DFT results

crystal, case, functional, remark, reaction barrier referenced to the separately adsorbed reactants [eV]
reaction of adsorbed CH3OH with adsorbed F to give adsorbed CH3O and adsorbed HF on Ir(211) pre-covered with 12.8 F atoms per nm², 1.09 nm² cell, optB88-vdW//rev-vdW-DF2, "the same calculation in rev-vdW-DF2 missed its lab check on clean surfaces' barriers; the layer rearranges into a higher form than its reference, and a lower one may exist; the top lies below the separated reactants or products", 0.62